DFT results

formula	space group	case	method	E_strain [meV/atom]	uniaxial stress σ (positive in tension) [GPa]
tantalum pentoxide (Ta2O5)	#25	-2.4% uniaxial strain along [010]	PET-OMat-S (machine-learned potential)	4.989	-5.317